Calculated properties

## PuSi3 [Pm-3m]
PBEsol results
remark: not the ground state
theoretical electronic band gap: 0.0 eV

## ZnMg4Se2Te3 [C2/m]
r2SCAN results
electron effective mass m*: 0.25 m_0

## Hf3ZrO8 [Amm2], (001) biaxial strain, ε = +2%
HISS results
theoretical electronic band gap: 6.6 eV

## CrCo3 [Pmmn]
r2SCAN results
remark: doubtful
incompressibility: 159 GPa